clean a-HfO2 surface, bis(cyclopentadienyl)ruthenium adsorbed, in-plane cell area 1.19 nm², pressure of the gas 10 Pa by transition-state theory on r2SCAN+rVV10 (remark: one patch of a glass that a learned potential made) => log10 of the fractional coverage of physisorbed or chemisorbed intact molecules in equilibrium with the gas at 250 °C, not counting reactions -2.0
bare TiN(100), MoCl5 adsorbed on a full inhibitor layer of benzoic acid (bound by PhCOOH → C7H5O2* + ½ H2; 5.6 per nm²), less one molecule per cell,, 1.78 nm² cell by r2SCAN+rVV10 (remark: not checked against measurements; the adsorbed precursor is ionized, so this holds only at about one per cell) => E_ads of the molecule (negative = bound) -2.07 eV
methylated amorphous SiO2 with 2.8 Si-CH3/nm² and 1.4 OH/nm² (model of SiOCH), reaction [C7H18NO2Si]* + Ru(tmm)(CO)3 → [C7H18NO2Si]Ru(tmm)(CO)2* + CO (Ru(tmm)(CO)3 = tricarbonyl(trimethylenemethane)ruthenium) at a full inhibitor layer of (3-aminopropyl)triethoxysilane (bound by APTES + H* → SiC7H18NO2* + C2H6O; 0.7 per nm²), in-plane cell area 1.45 nm², pressure of the gas 10 Pa by transition-state theory on optB88-vdW//r2SCAN+rVV10 (remark: not checked against measurements; one patch of a glass that a learned potential made; the slab may have a lower form; with estimated vibrations) => Arrhenius activation energy for desorption of the gaseous product at 250 °C 0.22 eV, common logarithm of k_des in s⁻¹ for the volatile product at 250 °C 11.8